Calculated properties

rigid-ion Morse (force field) gives MgO (magnesia) (+1% uniaxial strain along [111]) a ΔE vs. the undeformed cell of 0.778 meV per atom and an applied uniaxial stress (σ > 0 for tension) of 2.630 GPa.
r²SCAN predicts that orthorhombic LaInO3 [Pnma] (-1.5% uniaxial strain along [100]) has a ΔE vs. the undeformed cell of 1.573 meV per atom and an applied uniaxial stress (σ > 0 for tension) of -2.368 GPa.
SevenNet-l3i5 (machine-learned potential) predicts that MgZr2Au3 [P4/mmm] (remark: without LO-TO splitting) has a highest-frequency Γ mode without LO–TO splitting of 230 1/cm.
HSE predicts that trigonal NaAg3Li2Sb2 [P3m1, No. 156] has a density of states within about 0.4 eV of the Fermi energy of 0.035 states/eV per atom.
r²SCAN gives hexagonal CeSeH [P63/mmc, No. 194] a ΔH_f of -1.62 eV/atom.
DFT-LDA gives monoclinic V2MoTe6 [C2/m, No. 12] (-2.25% uniaxial strain along [010]) a volume of 23.7 Å3/atom.
GGA-PBEsol predicts that AuGa [P-6m2] has a density of states within about 0.2 eV of the Fermi energy of 0.286 states/eV per atom, a ⟨v_F⟩ of 11.40 10⁵ m/s, an elastic stiffness c11 of 86.88 GPa, an elastic stiffness c12 of 95.14 GPa, an elastic stiffness c13 of 96.20 GPa and an elastic stiffness c33 of 193.0 GPa.
GGA-PBEsol predicts that tetragonal GaVO4 (gallium orthovanadate) [I-4, No. 82] has a static ε_r of 5.6.
r2SCAN+D4 gives Ca3S2Te [P-3m1] (-1.5% biaxial strain in the (0001) plane) a computed minimum direct band gap of 2.321 eV.
PBEsol+DMFT gives CaPd2As4 [I4/mmm] a largest long-lived d-shell local moment in the paramagnetic state of 0.023 μB, a largest equal-time local magnetic moment of any d shell of 0.704 μB and a quasiparticle mass enhancement of 1.019.
r²SCAN gives NaPdO6Br [P312] (remark: without LO-TO splitting) a highest-frequency Γ mode without LO–TO splitting of 669 1/cm.
HSE predicts that orthorhombic Hf2ZrGa3Al6 [Fmmm, No. 69] has a density of states within about 0.4 eV of the Fermi energy of 0.247 states/eV per atom, a Voigt–Reuss–Hill shear modulus of 91.48 GPa, a Hill-averaged Young's modulus of 215.7 GPa, a highest phonon frequency at q = 0 for the cell used in the calculation of 336.2 1/cm, a ΔH_mix relative to HfGaAl2 (I4/mmm) and ZrGaAl2 (I4/mmm) of -0.22 meV per atom and a Poisson's ratio (Voigt–Reuss–Hill average) of 0.179.
r²SCAN predicts that Y2ZnGa3 [P3m1] has a ρλ along the c-axis of 16.55 10⁻¹⁶ Ω m².
HISS predicts that hexagonal tantalum diboride has a density of states within about 0.4 eV of the Fermi energy of 0.286 states/eV per atom.
GGA-PBEsol gives trigonal NaGeO6I [P312, No. 149] (remark: doubtful) a hole effective mass m_h* harmonically averaged over directions of 5.490 m_0.
GGA-PBEsol predicts that cubic FeAu7 [Fm-3m, No. 225] (remark: not the ground state) has a density of states within about 0.2 eV of the Fermi energy of 0.998 states/eV per atom, a spin polarisation of the electronic states near the Fermi level of -68.74 % and a largest atomic spin magnetic moment of 3.123 μB.
r2SCAN+D3(BJ) gives Fr2NaBiH2F4 [I4/mmm] a volume of 19.5 Å3/atom.
MACE-MPA-0 (machine-learned potential) predicts that orthorhombic Cd2Zn3S2Se3 [Imm2, No. 44] has a K_0 of 53 GPa.
GGA-PBEsol predicts that trigonal GaAlPBi [P3m1, No. 156] has a Voigt–Reuss–Hill shear modulus of 25.62 GPa, a Hill-averaged Young's modulus of 66.89 GPa, an elastic stiffness c11 of 92.55 GPa, an elastic stiffness c12 of 44.83 GPa, an elastic stiffness c13 of 31.80 GPa and an elastic stiffness c33 of 113.7 GPa.
DFT-LDA gives cubic ScPdCdZn [F-43m, No. 216] a density of states within about 0.2 eV of the Fermi energy of 0.585 states/eV per atom and a ⟨v_F⟩ of 5.482 10⁵ m/s.
r²SCAN predicts that monoclinic Ba2MgCdAu4Zn4 [C2/m, No. 12] (on the lattice of Ba2MgInAu4Zn4) (remark: without LO-TO splitting) has a highest-frequency Γ mode without LO–TO splitting of 218 1/cm.
PET-OMat-S (machine-learned potential) gives Ru7Al2 [P-3m1] a K_0 of 236 GPa.
MS1 predicts that hexagonal tricobalt nitride (-1.5% biaxial strain in the (11-20) plane) has a magnetic moment of 0.78 Bohr magnetons per atom.
r²SCAN gives SrEuCu2As2 [P-3m1] a K_0 of 67 GPa.
DFT-LDA predicts that trigonal HfNb3V2N6 [P3m1, No. 156] has a density of states within about 0.4 eV of the Fermi energy of 0.338 states/eV per atom.
DFT-LDA gives Ag2InBSe4 [I-4] a volume of 22.3 Å3/atom.
r²SCAN predicts that rhombohedral LaCu2Si [R-3m, No. 166] (on the lattice of LaNi2Si) has a lowest zone-centre optic mode frequency (negative when imaginary) of 119.6 1/cm.
GGA-PBEsol predicts that triclinic Mg2Zn3CdO6 [P1, No. 1] (remark: doubtful) has a one-third of the trace of the high-frequency dielectric tensor of 4.525 and a static refractive index n(0) averaged over directions of 2.127.
HSE predicts that rhombohedral VZn3Ga3 [R-3m, No. 166] has a computed band gap of 0.00 eV.
r²SCAN gives tetragonal Ge5Si [I-4m2, No. 119] (+0.8% biaxial strain in the (001) plane) a volume of 22.5 Å3/atom.
DFT-LDA predicts that cubic MgTiNi2 [Fm-3m, No. 225] has a density of states within about 0.2 eV of the Fermi energy of 0.784 states/eV per atom and a ⟨v_F⟩ of 3.890 10⁵ m/s.
HSE06+D3(BJ) gives rhombohedral C5P4 [R3c, No. 161] (at 1 GPa) a computed minimum direct band gap of 3.167 eV.